Compound  Space group  System  Theory  Remark  Result
pyrite-type PtSb2 (111)  Pa-3  film thickness 3.7 Å  PET-OMat-S (machine-learned potential)  doubtful: the cells may differ in a second way, such as a distortion that only some of them made, so their differences needn't come from the stated change  surface energy 0.51 J/m^2
tungsten titanium carbide (WTiC2)  R-3m  (10-10) surface, film thickness 5.3 Å  PBE  -  electron work function 4.40 eV